Simulation summary

When rhombohedral NaSbTe2 in R-3m, #166 is calculated with DFT (PBEsol) (remark: without LO-TO splitting), the maximum zone-center phonon frequency (no LO-TO splitting) is 164 cm^-1.